Calculated properties

According to r2SCAN, the 197Au Mössbauer spectrum of SrAuSi2 (space group P2_1/m, #11) has a quadrupole splitting (Au) of 1.82 mm/s, a field gradient Vzz (Au) of 15.9 ×10²¹ V/m² and a field gradient's asymmetry (Au) of 0.71.